First-principles data

1. 4H-SiC [P63mc], +1.2% shear strain between [11-20] and [1-100]: SevenNet-0+D3(BJ) (machine-learned potential) energy relative to the unstrained cell 0.559 meV/atom, shear stress 1.450 GPa
2. In2AsSb [P3m1], +3% uniaxial strain along [0001], other dimensions held: PET-OMat-S (machine-learned potential) energy relative to the unstrained cell 7.938 meV/atom, uniaxial stress, positive in tension 2.419 GPa
3. gray antimony (Sb), +4.5% shear deformation between [0001] and [1-100]: PET-OMat-S (machine-learned potential) energy relative to the unstrained cell 4.597 meV/atom, shear stress 1.002 GPa
4. BiGaO3 [C2/m, monoclinic], under uniaxial strain of +1.6% in the [001] direction, other dimensions fixed: PBE energy relative to the unstrained cell 1.859 meV/atom, uniaxial stress, positive in tension 3.017 GPa
5. hexagonal Mg2Ni [P6_222, hexagonal], ε_biax = -0.75% in the (10-10) plane: MACE-MPA-0 (machine-learned potential) energy relative to the unstrained cell 0.739 meV/atom, mean in-plane stress, positive in tension -0.921 GPa
6. Ti2Ta3Nb3C4 [P3m1, trigonal], uniaxially strained by -1.5% along [0001]: PET-OMat-S (machine-learned potential) energy relative to the unstrained cell 3.321 meV/atom, uniaxial stress, positive in tension -5.166 GPa
7. Y2ScInN4 [R3m], -4.5% biaxial strain in the (0001) plane, other dimensions held: PET-MAD-S 1.6 (machine-learned potential) energy relative to the unstrained cell 78.22 meV/atom, mean in-plane stress, positive in tension -23.02 GPa
8. CdZnGa4O8 [F-43m, cubic], ε_biax = -2.4% in the (110) plane: PBEsol energy relative to the unstrained cell 12.04 meV/atom, mean in-plane stress, positive in tension -7.093 GPa